Calculated properties

manganese distannide in P4/mmm
functional: DFT (LDA)
remark: not the ground state
calculated energy band gap: 0.00 eV

Cs2Ag2HfSeS3 in P1
functional: MACE-MPA-0 (machine-learned potential)
G_H: 12.95 GPa
Young's modulus (Voigt–Reuss–Hill average): 32.73 GPa
maximum zone-centre vibrational frequency of the computational cell: 348.1 cm^-1
mixing enthalpy with respect to C222 Cs2Ag2HfSe4 and C222 Cs2Ag2HfS4: 0.213 meV atom⁻¹
isotropic Poisson ratio (VRH): 0.264
polycrystalline longitudinal sound velocity: 2.863 km/s